Formula & Space group & System & Method & Diffusion barrier [eV] \\
\hline
orthorhombic YF3 & Pnma & F migration by the interstitial mechanism, charge: -1, path: the easiest & r2SCAN on a learned potential's paths & 0.09 \\